Simulation summary

compound; symmetry; functional; result
Pb4S3Se; Imma; GGA-PBEsol; "crystal density 7.915 g/cm3; average nearest-neighbor distance 2.939 Å; unit cell dimension a 5.950 Å; lattice parameter b 5.950 Å; lattice constant c 23.80 Å"
WTiNa2O6; P4/mmm; r²SCAN; "crystal density 5.359 g/cm3; average nearest-neighbor distance 2.027 Å; unit cell dimension a 3.856 Å; lattice constant c 7.786 Å; mean distance between the tungsten site and the 6 closest atoms 1.909 Å"
HgZnSSe; P3m1; GGA-PBEsol; "crystal density 6.572 g/cm3; average nearest-neighbor distance 2.407 Å; unit cell dimension a 4.059 Å; lattice constant c 6.676 Å; mean distance between the zinc site and the 4 closest atoms 2.430 Å"
TaBiCs4Cl12; P-3m1; GGA-PBE; "crystal density 3.300 g/cm3; average nearest-neighbor distance 2.761 Å; unit cell dimension a 7.703 Å; d_avg (Cl site to first-shell neighbours) 2.555 Å"